lithium gold antimonide Li₂AuSb (F4̄3m), r2SCAN structure
functional: DFT (r2SCAN)
remark: the lattice has imaginary phonons at 295 K in one or more functionals
ρλ at constant λ: 120 ×10⁻¹⁶ Ω m²

rutile GeO₂ (P4₂/mnm), W interstitial
functional: DD-RSH-CAM
remark: a lower state may be missing; spin-orbit coupling matters here, and is left out; less sure for a partly filled d or f shell; the host's gap may be too wide; this method missed its lab check
triple donor level (3+/2+) above Ev: 3.61 eV
triple donor level (3+/2+) below Ec: 1.62 eV

gas-phase reaction WF6 + Si(OCH3)(OSiH3)3 → W(CH3O)F5 + SiF(OSiH3)3, second reactant: a molecular model of a methoxy group; surface modeled: silica
functional: ωB97M-V//ωB97X-D3(BJ)
remark: not checked against measurements
enthalpy of reaction at 298 K: -48.9 kJ/mol
reaction free energy ΔG at 100 °C and 1 bar: -54.0 kJ/mol
reaction free energy ΔG at 200 °C and 1 bar: -55.5 kJ/mol
reaction free energy ΔG at 300 °C and 1 bar: -57.0 kJ/mol
reaction free energy ΔG at 400 °C and 1 bar: -58.5 kJ/mol

Gd-doped rocksalt Al₀.₆₇Sc₀.₃₃N with 12.5% of the cation sites substituted, stress-free, one quasi-random Al26Sc16Gd6N48 cell
functional: DFT (r2SCAN)
remark: the same calculation in r2SCAN+rVV10 missed its lab check
ΔE relative to wurtzite: 207.1 meV per formula unit

amorphous InGaO_x (In/Ga = 1/2), H atom (neighbours Ga at 1.79 Å (which has 3 O), Ga at 2.16 Å (4 O); nearest O at 2.32 and 2.51 Å; H at 0.910 Å) at an O vacancy holding two H (charge +1; as H2; the missing O was bonded to 4 Ga; nearest metals Ga at 1.9 Å, Ga at 2.2 Å, Ga at 2.3 Å, Ga at 2.3 Å and Ga at 3.3 Å)
functional: LAK on r²SCAN geometries
remark: not checked against measurements; a learned potential made the glass; this form is never the stable one in HSE06
one-third of the trace of the ¹H hyperfine tensor: 113 MHz
A_min(¹H) (hyperfine principal value of smallest magnitude): 89.0 MHz
A_mid(¹H) (hyperfine principal value of intermediate magnitude): 92.0 MHz
¹H hyperfine coupling tensor principal component (largest in magnitude): 159 MHz

amorphous In-Ga-Zn-O (In:Ga:Zn = 1:2:1), Zn atom (neighbours O at 1.84, 1.88 and 1.90 Å; nearest metal Zn at 3.02 Å; 2.11 Å from the defect) at an O vacancy (charge +2; the missing O was bonded to 2 Ga and 1 Zn; nearest metals Zn at 2.1 Å, Ga at 2.7 Å, Ga at 2.9 Å, Ga at 3.3 Å and Ga at 3.3 Å)
functional: DFT (r2SCAN)
remark: not checked against measurements; a learned potential made the glass; includes a lasting rearrangement of the glass; without the cell's charged background, about 0.2 eV higher per unit of positive charge; with the core hole its sign may differ
Zn 1s binding energy shift without final-state effects, relative to the Zn average in the defect-free film: 0.60 eV
Zn 1s BE shift (initial state only, same atom, defective minus pristine): 0.76 eV

amorphous SiO2 with one OH group to six Si (modelled as Si36O75H6), one He atom, at one cell's bottleneck, centred 2.49 Å from the nearest atom of the undisturbed glass, closest contact He to O 2.55 Å
functional: r²SCAN on r²SCAN+rVV10 geometries
remark: not checked against measurements; the glass is a bond-switching model
activation energy for permeation, from the gas phase to the top of the easiest path through the glass: 0.09 eV
diffusion barrier (highest point on the lowest-barrier path through the glass, relative to the lowest-energy site): 0.11 eV

amorphous In-Ga-Zn-O (In:Ga:Zn = 5:1:6), O atom (bonded to 1 In, 1 Ga and 1 Zn at 1.81 to 2.08 Å), defect-free, quenched sample 4
functional: HSE06 on r²SCAN geometries
remark: such values missed their lab check; a learned potential made the glass
¹⁷O quadrupolar coupling constant C_Q: 5.48 MHz